compound & symmetry & case & theory & remark & work function φ [eV] \\
\hline
Al1 Co2 Ir1 & #123 & (110)-oriented surface, 7.4 Å thick film & PBEsol & - & 5.02 \\
MgCo4Sn6 & I-42m & (001) surface, 9.3 Å film & LDA & - & 4.69 \\
Au1 Ba2 Ge1 Ir1 & #129 & (110)-oriented surface, 8.7 Å thick film & r2SCAN & - & 2.61 \\
CoPtPdNi & I-4m2 & (100) surface, 5.6 Å film & BLYP & - & 4.75 \\
Co4CuAl5 & P4/mmm & (101) surface, 11.1 Å film & PBEsol & - & 4.20 \\
Co1 Fe1 Ni2 & #164 & (10$\bar{1}$0)-oriented surface, 8.5 Å thick film & r2SCAN & - & 4.88 \\
At3 La1 & - & selenium incorporated on the astatine sublattice (2-fold site) in a sheet, 1 in every 24 substituted & HSE06 & - & 5.86 \\
C1 Cr2 Ga1 & #160 & (11$\bar{2}$0)-oriented surface, 7.1 Å thick film & r2SCAN & doubtful & 4.15 \\
Al1 Ir1 Mo1 & - & film, in (001) orientation,, ~11 Å thick ({10-10} of the parent hexagonal lattice), outermost Al replaced by Ru & r2SCAN & doubtful & 4.87 \\
Re1 S3 Se1 W1 & #8 & freestanding sheet, layer count 3 & HISS+SOC & doubtful & 4.27 \\
Au5 La1 Y4 & #123 & (110)-oriented surface, 10.0 Å thick film & r2SCAN & - & 3.24 \\
CoNiCuAl3 & P4mm & (110) surface, 4.1 Å film & r2SCAN & doubtful & 4.77 \\
Ag2 Pd1 Sn1 & #187 & (11$\bar{2}$0)-oriented surface, 4.5 Å thick film & PBEsol & - & 4.45 \\
B2 Ni3 Pt2 & #12 & (110)-oriented surface, 8.4 Å thick film & r2SCAN & - & 5.32 \\
Ti2NbRh3 & P4/mmm & (110) surface, 4.1 Å film & r2SCAN+SOC & - & 4.22 \\
Hf2 N3 Y2 & #12 & (010)-oriented surface, 8.4 Å thick film & PBEsol & - & 3.01 \\